DFT results

| Formula | Symmetry | System | Method | Remark | Result |
|---|---|---|---|---|---|
| ferroelectric orthorhombic HfO₂ | - | C at the O position, charge -2, at a 4-fold site of O, C1 symmetry, local vibrational mode: the only one | r²SCAN | its lab check passed, but had no case like this | harmonic vibrational frequency shift on substituting ¹³C for the defect's ¹²C -27.5 cm⁻¹ |
| 4H-CSi | P6₃mc, #186 | C self-interstitial paired with Ga at the Si position, 4H polytype, charge 0, Cs symmetry, local vibrational mode: the only one, mainly a stretch of C-C | r²SCAN | - | harmonic vibrational frequency shift on substituting ¹³C for the defect's ¹²C -35.0 cm⁻¹; ¹²C→¹³C isotope shift of the harmonic frequency for one C atom 1.28 Å from the defect's C -34.6 cm⁻¹ |
| wurtzite GaN | P63mc | Na on Ga's site, charge +1, C3v symmetry, local vibrational mode: the 3rd highest of 3, mostly of atoms other than the defect's Na, in a phonon gap | r²SCAN | its lab check passed, but had no case like this; the ground state's spin is unsure | harmonic ¹⁴N → ¹⁵N isotope shift for an N atom 2.24 Å from the defect Na atom -11.7 cm⁻¹ |
| A-La₂O₃ | - | O self-interstitial paired with an O self-interstitial, charge -2, at a 6-fold site of O, C1 symmetry, local vibrational mode: the 2nd highest of 6, mostly of atoms other than the defect's O and O | r²SCAN | its lab check passed, but had no case like this | ¹⁶O → ¹⁸O isotope shift of the harmonic frequency (both defect O atoms substituted) -0.5 cm⁻¹ |